amorphous InGaZnO4 (cooled at 270 K/ps), O atom (bonded to 1 In and 2 Ga; 3.28 Å from the defect) at interstitial H (charge +1; as a hydroxyl; nearest metals Ga at 2.3 Å, Zn at 2.5 Å, Zn at 2.7 Å, In at 2.8 Å and In at 3.5 Å); r²SCAN (remark: not checked against measurements; a learned potential made the glass; includes a lasting rearrangement of the glass; without the cell's charged background, about 0.2 eV higher per unit of positive charge; with the core hole its sign may differ); O 1s BE shift (initial state only) vs. mean O BE of the defect-free film: -0.19 eV; O 1s binding energy shift without final-state effects, relative to the same atom in the absence of the defect: 0.04 eV